Simulation summary

1. ferroelectric orthorhombic ZrO₂, (100)-oriented surface, 10.5 Å thick film: PBE0@PBE (remark: doubtful: a label or description may not fit the structure that was computed) ionization energy 8.92 eV
2. CdSb in Pbca, no. 61, (010)-oriented surface, 8.2 Å thick film: LDA ionization energy 4.68 eV
3. HfS₂ in P6₃mc, no. 186, sheet, 4 layers thick: HSE06 (remark: doubtful) ionization energy 6.82 eV
4. ordered W₀.₅Mo₀.₅Se₂ in Pmmn, no. 59, sheet, 1L: r2SCAN+rVV10 ionization energy 5.42 eV
5. CuPt-type In₀.₅Al₀.₅P, (112̄0)-oriented surface, 6.0 Å thick film: PBE0@PBE ionization energy 6.24 eV
6. GaP, (11-20) film, thickness: approx. 8 Å: HSE06@PBE ionization energy 5.97 eV
7. HfO₂, (001) film, ≈8 Å thick, Hf → Ge substitution at the outermost Hf sites: PBEsol ionization energy 7.05 eV
8. SnTiS₄, (110) film, around 8 Å in thickness, indices relative to the ordered structure's axes: PBEsol ionization energy 6.09 eV